{"formula": "potassium pyrosulfate", "sg": "C2/m", "xc": "r²SCAN", "calculated Kane energy EP of the lowest direct interband transition [eV]": 0.00}
{"formula": "MgTi₂Rh₂Sn₂", "sg": "I-42d", "xc": "r²SCAN", "calculated Kane energy EP of the lowest direct interband transition [eV]": 0.01}
{"formula": "Sr₂SbBr", "sg": "R-3m", "xc": "r²SCAN", "calculated Kane energy EP of the lowest direct interband transition [eV]": 1.62, "calculated energy of the absorption threshold above the fundamental gap [eV]": 0.14}
{"formula": "Rb₂Br₃ClF₂", "sg": "I4mm", "case": "gap: HSE06, wavelength: 589, thickness: 500", "xc": "r²SCAN", "calculated Kane energy EP of the lowest direct interband transition [eV]": 0.04}
{"formula": "cubic K₂Sn₂O₃", "xc": "r2SCAN+rVV10", "calculated Kane energy EP of the lowest direct interband transition [eV]": 3.79}
{"formula": "OsAl₂", "sg": "I4/mmm", "case": "gap: HSE06, wavelength: 589, thickness: 500", "xc": "r²SCAN", "calculated Kane energy EP of the lowest direct interband transition [eV]": 0.25}
{"formula": "alpha-germanium nitride", "xc": "r²SCAN", "calculated Kane energy EP of the lowest direct interband transition [eV]": 0.91}
{"formula": "niobium oxyphosphate", "sg": "Imm2", "xc": "r²SCAN", "calculated Kane energy EP of the lowest direct interband transition [eV]": 0.16}